Simulation summary

When W replacing In complexed with the Ga vacancy (W_In–V_Ga) in indium gallium zinc oxide [P2/m, monoclinic] (Ga and Zn ordered in rows, charge +2, spin 1, on the In site with 6 O at a mean 2.19 Å, about C1 symmetry, nucleus: Zn with 4 O at 1.92 to 2.00 Å, 4.09 Å from the atom with the most spin) is calculated with DD-PBE0 on HSE06 geometries (remark: the sign means little, as η is near 1), the CQ(⁶⁷Zn) is -12.3 MHz.

We ran PBEsol on HSE06 geometries on Ni replacing Zn (Ni_Zn) in B4 zinc monoxide (charge +1, spin 3/2, about C3v symmetry, nucleus: Zn with 4 O at 1.95 to 2.04 Å, 3.22 Å from the atom with the most spin, mean of 3 alike) and found that its CQ(⁶⁷Zn) is 13.3 MHz and its net spin within the atom's Voronoi cell is 0.008 electrons.